Computed values

We ran r2SCAN with spin–orbit coupling on Rb<sub>6</sub>OTe<sub>2</sub> (space group P-3m1) and found that its valence spin splitting is 0.00 meV, its valence spin splitting coefficient α is 0.00 eV Å, its conduction spin splitting is 0.00 meV and its conduction spin splitting coefficient α is 0.00 eV Å.
We ran r2SCAN on Sr<sub>2</sub>Mg (space group I4/mmm) and found that its absorption of a small sphere in water (400 to 700 nm) is 52 μm²/μm³ and its absorption of a small sphere in water (700 to 1350 nm) is 7.1 μm²/μm³.